Simulation summary

We ran rev-vdW-DF2 on SnMoSe4 (#187) ((0001) biaxial strain, ε = +2.25%) and found that its density of states within about 0.2 eV of the Fermi energy is 0.302 states/eV per atom.
We ran PBEsol on SrCaTa2O6 (#44) and found that its density of states within about 0.2 eV of the Fermi energy is 0.274 states/eV per atom.
We ran PBE on MnVC2 (P-6m2) (-2% uniaxial strain along [0001]) and found that its density of states within about 0.2 eV of the Fermi energy is 0.428 states/eV per atom and its mean magnitude of the group velocity on the Fermi surface is 2.361 10⁵ m/s.
When LaBi (Fm-3m) is calculated with PBEsol, the density of states within about 0.2 eV of the Fermi energy is 0.155 states/eV per atom, the mean magnitude of the group velocity on the Fermi surface is 5.200 10⁵ m/s, the Voigt–Reuss–Hill shear modulus is 28.20 GPa, the E_VRH is 71.69 GPa, the elastic stiffness c11 is 132.0 GPa and the elastic stiffness c12 is 12.36 GPa.
When La2SnO4 (#139) is calculated with vdW-DF2, the density of states within about 0.2 eV of the Fermi energy is 0.368 states/eV per atom.
When PtPd (#123) (fixed FePd cell) is calculated with PBEsol, the density of states within about 0.2 eV of the Fermi energy is 1.539 states/eV per atom and the mean magnitude of the group velocity on the Fermi surface is 3.991 10⁵ m/s.
We ran PBE on NiAs-type vanadium monosulfide and found that its density of states within about 0.2 eV of the Fermi energy is 0.792 states/eV per atom and its mean magnitude of the group velocity on the Fermi surface is 3.477 10⁵ m/s.
When TiMoHf2 (#225) is calculated with PBE (remark: doubtful), the density of states within about 0.2 eV of the Fermi energy is 1.579 states/eV per atom, the mean magnitude of the group velocity on the Fermi surface is 3.633 10⁵ m/s and the maximum site-projected spin moment is 1.047 Bohr magnetons.